DFT results

OH adsorbed on Mo(110) precovered with 6.2 Br per nm², 1.12 nm² cell
functional: rev-vdW-DF2
Bader charge on the adsorbate (net): -0.62 e
change in surface work function after adsorption: -0.17 eV
highest harmonic vibrational frequency of the adsorbate: 3599 cm-1